First-principles data

| Crystal | Symmetry | Case | Method | Result |
|---|---|---|---|---|
| Zr6BN4 | C2/m, No. 12 | - | DFT (r2SCAN) | D_calc 6.76 g/cm3; energy of cohesion 7.02 eV/atom; electronic density of states at the Fermi level N(EF) 0.263 per eV per atom |
| ZrSi2O6 | C2/c, No. 15 | - | r2SCANh, of the electrons alone, at long wavelengths | birefringence δ 0.053; refractive index (RI) 1.704 |
| ZnAlAsS | Pmn2_1, No. 31 | - | DFT (r2SCAN) | average volume per atom 21 Å^3/atom |
| double perovskite Sr2CaTeO6 | - | - | r2SCANh | static εr 13 |
| Rb6MgCl8 (410) surface | Fm-3m, No. 225 | - | DFT (r2SCAN) | E_surf 0.2 J m⁻² |
| Bi2O3 | Pccn, No. 56 | wavelength: 589 | HSE06 with independent particles, at 589 nm | real part of the refractive index at 589 nm from HSE06 bands (provided the direct gap exceeds the photon energy) 2.18; Δn at 589 nm (HSE06 bands, for hν < direct Eg) 0.118 |
| Cu2Ga2Te3Se | C2, No. 5 | - | AMSET without the carriers' screening of phonons (r2SCAN's bands fitted to HSE06's, with spin-orbit coupling) | AMSET-predicted Seebeck coefficient α at 600 K for 10¹⁹ cm⁻³ electron doping -182 μV/K; Fröhlich scattering rate for electrons in the pristine material at 600 K 19.1 per ps; fraction of electron scattering due to polar phonons in the pure crystal at 600 K 88 %; n-type electrical conductivity from AMSET at a carrier density of 10¹⁹ cm⁻³ and T = 600 K 412 S/cm |
| MgAlH5 | C222_1, No. 20 | - | Boltzmann equation in r2SCAN+rVV10 | fraction of the phonon thermal conductivity carried by interband tunneling at 300 K (r2SCAN BTE) 1.11 %; ratio of κL in the most conductive direction to that in the least conductive at 300 K (Boltzmann transport, r²SCAN) 1.55; lowest directional κL at 300 K (r2SCAN, phonon BTE) 14.30 W m⁻¹ K⁻¹; mean relative phonon linewidth at 300 K (BTE, r2SCAN) 1.09 %; direction-averaged lattice thermal conductivity κL at 300 K from dispersion-corrected r2SCAN 17.06 W m⁻¹ K⁻¹ |